{"compound": "Pca2₁ HfO2 with Al on 6.25% and V on 6.25% of the cation sites", "system": "relaxed lattice parameters and positions (zero stress), one Hf28Al2V2O64 SQS, no configurational averaging", "method": "r²SCAN+rVV10", "effective coordination number of O": 3.1, "mean bond length of O [Å]": 2.071}